Computed values

[PBEsol on HSE06 geometries] wurtzite zinc oxide in #186, palladium dopant on a zinc site (PdZn), charge +2, spin 1, about C3v symmetry, nucleus: Pd with 5 O at 1.99 to 2.01 Å, part of the defect and with the most spin (remark: transition-metal guests' couplings missed their lab check; the orbital term is left out, and may be large): Pd-105 anisotropic hf coupling b (A_parallel = a_iso + 2b) = 26.3 MHz
[PBEsol on HSE06 geometries] 4H-silicon carbide, palladium dopant on a silicon site (PdSi), 4H polytype, charge +1, spin 1/2, on the hexagonal site of Si, about C3v symmetry, nucleus: Pd with 4 C at 2.02 to 2.09 Å, part of the defect, 2.09 Å from the atom with the most spin (remark: transition-metal guests' couplings missed their lab check; the orbital term is left out, and may be large): Pd-105 anisotropic hf coupling b (A_parallel = a_iso + 2b) = -28.9 MHz